Simulation summary

We ran r2SCAN on NaBa₂Cu₃S₅ (space group No. 12) and found that its formation energy is -1.20 eV per atom.
When RhInSb (space group No. 216) is calculated with r²SCAN+rVV10, the formation energy is -0.42 eV per atom.
When Lu₁₆TaV₁₅O₆₄ (space group No. 119) is calculated with r2SCAN, the formation energy is -3.25 eV per atom.
We ran rev-vdW-DF2 on YSb₇(PO₄)₈ (space group No. 8) and found that its formation energy is -2.10 eV per atom.
We ran r2SCAN on AlS (space group No. 160) and found that its formation energy is -1.02 eV per atom.
We ran r2SCAN on Ti2Ta2In (space group R-3m) and found that its formation energy is -0.02 eV per atom.
We ran PBE0 on BaSr3O4 (space group Pm-3m) and found that its formation energy is -2.70 eV per atom.
When BaAg₂PbS₃ (space group No. 14) is calculated with r²SCAN+rVV10, the formation energy is -0.89 eV per atom.
We ran r²SCAN+rVV10 on CaZrV₂O₈ (space group No. 15) and found that its formation energy is -3.12 eV per atom.
We ran r2SCAN on Nb₅Cu (space group No. 65) and found that its formation energy is 0.03 eV per atom.
We ran HSEsol on Ca2MgBi2 (space group Cmc21) and found that its formation energy is -0.88 eV per atom.
We ran r2SCAN on Zr₂₇Ti₉CN₃₅ (space group No. 8) (no spin) and found that its formation energy is -1.88 eV per atom.
When Hf₃GeO₈ (space group No. 121) is calculated with HSE06, the formation energy is -3.15 eV per atom.
When BiNb₃O₉ (space group No. 11) is calculated with r²SCANh, the formation energy is -2.61 eV per atom.
When Ra3In2(PO4)4 (space group P21/c) is calculated with HSE06, the formation energy is -2.58 eV per atom.
We ran HSE06 on Bi₂P₄O₁₃ (space group No. 15) and found that its formation energy is -2.06 eV per atom.